Formula & Space group & Theory & Result \\
\hline
ordered Cs$_{0.5}$Li$_{0.5}$IrSe$_2$ & P6$_3$/mmc & DFT (PBE) & V/N 22.5 Å³ per atom \\
Be$_2$PtRh & Fm$\bar{3}$m & DFT (r2SCAN) & density ρ 12.09 g/cm3; decomposition energy ΔE$_d$ (compound minus competing phases) -35 meV atom⁻¹; atomization energy per atom 5.48 eV per atom; density of states at the Fermi level 0.20 per eV per atom \\